DFT results

Task: estimate the r2SCAN meta-GGA result for an In atom (bonded to 6 O; 3.46 Å from the defect) at an O vacancy with two H 2.1 and 4.1 Å away (charge +2; as one H on metal and a hydroxyl; the missing O was bonded to 1 In and 2 Ga; the metals nearest to the vacant site are Ga at 2.4 Å, In at 2.5 Å, Ga at 2.6 Å, In at 3.2 Å and In at 3.3 Å) in In-Ga-Zn oxide (amorphous, 3:2:1 metal atomic ratio) (remark: not checked against measurements; a learned potential made the glass; without the cell's charged background, about 0.2 eV higher per unit of positive charge; with the core hole its sign may differ).
Answer: initial-state In 1s core-level binding energy shift relative to the In average in the defect-free film 0.25 eV and defect-induced initial-state shift in the In 1s binding energy of the same atom 0.17 eV

Task: estimate the r2SCAN meta-GGA result for an In atom (with a share of the trapped electrons; neighbours O at 2.12, 2.15, 2.18 and 2.22 Å; nearest metal In at 2.78 Å; 1.96 Å from the defect) at an O vacancy (charge 0; the missing O was bonded to 3 In; nearest metals In at 1.9 Å, In at 2.0 Å, In at 2.5 Å, Zn at 3.0 Å and Zn at 3.1 Å) in a-InZnO (In:Zn = 2:1) (remark: not checked against measurements; a learned potential made the glass; with the core hole its sign may differ).
Answer: initial-state In 1s core-level binding energy shift relative to the In average in the defect-free film 0.05 eV and defect-induced initial-state shift in the In 1s binding energy of the same atom 0.41 eV

Task: estimate the r2SCAN meta-GGA result for an In atom (bonded to 5 O; 3.27 Å from the defect) at interstitial H (charge -1; as H on metal; nearest metals In at 1.9 Å, In at 1.9 Å, In at 3.1 Å, In at 3.3 Å and Zn at 3.4 Å) in a-InZnO (In:Zn = 5:1) (remark: not checked against measurements; a learned potential made the glass; usually not the lowest form at this charge; without the cell's charged background, about 0.2 eV higher per unit of positive charge; with the core hole its sign may differ).
Answer: initial-state In 1s core-level binding energy shift relative to the In average in the defect-free film 0.11 eV and defect-induced initial-state shift in the In 1s binding energy of the same atom -0.01 eV

Task: estimate the r2SCAN meta-GGA result for an In atom (bonded to 5 O; 3.11 Å from the defect) at an O vacancy (charge +2; the missing O was bonded to 3 In and 1 Ga; nearest metals Ga at 2.0 Å, In at 2.3 Å, In at 2.7 Å, In at 2.8 Å and In at 3.1 Å) in a-InGaO (In:Ga = 3:1) (remark: not checked against measurements; a learned potential made the glass; without the cell's charged background, about 0.2 eV higher per unit of positive charge; with the core hole its sign may differ).
Answer: initial-state In 1s core-level binding energy shift relative to the In average in the defect-free film 0.00 eV and defect-induced initial-state shift in the In 1s binding energy of the same atom -0.10 eV